First-principles data

The neutral Cu interstitial in wurtzite magnesium oxide [P63mc, no. 186] (48-atom cell, O-rich growth conditions) was studied in r²SCAN, where its formation energy equals 5.61 eV.